Computed values

Task: estimate the GW (G0W0@PBE) result for FeSi-type OsSi.
Answer: computed energy band gap 0.85 eV
As measured, it has a band gap of 0.34 eV (cubic FeSi type, 300 K).

Q: What does LDA give for hexagonal MoN (P63/mmc) ((0001) biaxial strain, ε = +2%) (remark: without LO-TO splitting)?
A: The highest Γ-point phonon frequency is 610 cm^-1.

Task: estimate the revPBE result for tetragonal BaSrZr2O6 (P4/mmm) (remark: doubtful: it includes the strain energy of another functional's geometry).
Answer: relative total energy (Amm2 phase taken as zero) 0.23 meV atom⁻¹

Q: What does GGA-PBEsol give for trigonal CdMg3S3Te (P3m1) ((0001) biaxial strain, ε = +2%)?
A: The volume is 26.0 Å3/atom.